First-principles data

Formula & System & Method & Remark & Result \\
\hline
B_Si at the (101) twin boundary in C54 TiSi$_2$ & 1 solute atom per 0.80 nm², axes chosen with a < b < c & PBEsol & not checked against measurements & energy change on moving the solute from a substitutional site in bulk TiSi$_2$ to the most stable segregation site -0.72 eV \\
As substituting for Si at the coincidence interface of C54 TiSi2(001) with Si-terminated 3C-SiC(111) & substituting on the most compressed Si site, one solute atom per 0.59 nm², matched at 3:7 surface cells, rotated by 10.7°, SiC strained by 1.6% and 1%, with a the shortest axis and c the longest & r2SCAN & not checked against measurements; an idealized interface, with no sites tried inside the SiC & energy of the segregated solute minus that of the solute on a substitutional site in bulk TiSi$_2$ 0.25 eV \\
Cl_Si at the coherent C54-TiSi$_2$(001)/O-terminated SiO$_2$(0001) (α-quartz) interface & substituting on the most open Si site, one solute atom per 0.59 nm², matched at 1:1 surface cells, rotated by 0.1°, SiO2 strained by -2.9% and -3.4%, with a the shortest axis and c the longest & r2SCAN & not checked against measurements; an idealized interface, with no sites tried inside the SiO2 & energy of the segregated solute minus that of the solute on a substitutional site in bulk TiSi$_2$ -2.13 eV \\
Ti substituting for Si at the coincidence interface of C54 TiSi2(001) with Ru(0001) & one antisite atom per 0.79 nm², matched at 1:3 surface cells, rotated by 29.9°, Ru strained by 2% and 1.4%, with a the shortest axis and c the longest & r2SCAN & not checked against measurements; an idealized interface, with no sites tried inside the Ru & energy change on moving the solute from a substitutional site in bulk TiSi$_2$ to the most stable segregation site -0.76 eV \\
As substituting for Si at the coincidence interface of C54 TiSi2(001) with bcc Ta(110) & substituting for Si 1.1 Å from the interface plane, one solute atom per 1.18 nm², matched at 6:15 surface cells, rotated by 10.7°, Ta strained by 1.6% and 0.2%, with a the shortest axis and c the longest & r2SCAN & not checked against measurements; an idealized interface, with no sites tried inside the Ta & energy of the segregated solute minus that of the solute on a substitutional site in bulk TiSi$_2$ -0.06 eV \\
As substituting for Si at the coincidence interface of C54 TiSi2(001) with Ti-terminated TiN(111) & substituting for Si 1.2 Å from the interface plane, one solute atom per 1.38 nm², matched at 7:19 surface cells, rotated by 4.2°, TiN strained by -3.1% and -3.6%, with a the shortest axis and c the longest & r2SCAN & not checked against measurements; an idealized interface, with no sites tried inside the TiN; may not be fully relaxed; the host has moments that may be an artifact; the interface was relaxed in a higher electronic state & energy of the segregated solute minus that of the solute on a substitutional site in bulk TiSi$_2$ -0.19 eV \\
S substituting for Si at the metastable form of the coincidence interface of C54 TiSi2(001) with N-terminated wurtzite AlN(000-1) & 1 solute per 0.79 nm², 4:9 surface-cell coincidence, twist 0.1°, AlN strain 2.5% and 1.9%, axes set so that a < b < c & RPBE & not checked against measurements; an idealized interface, with no sites tried inside the AlN; the clean interface may be only metastable; the solute relaxes over 1 Å off that site & energy change on moving the solute from a substitutional site in bulk TiSi$_2$ to the most stable segregation site -0.62 eV \\
Si substituting for Ti at the coincidence interface of C54 TiSi2(001) with Ta-terminated WC-type TaN(0001) & substituting for Ti 1.1 Å from the interface plane, one antisite atom per 1.38 nm², matched at 7:19 surface cells, rotated by 4.2°, TaN strained by -1.2% and -1.8%, with a the shortest axis and c the longest & r2SCAN & not checked against measurements; an idealized interface, with no sites tried inside the TaN; the host has moments that may be an artifact & energy of the segregated solute minus that of the solute on a substitutional site in bulk TiSi$_2$ -2.60 eV \\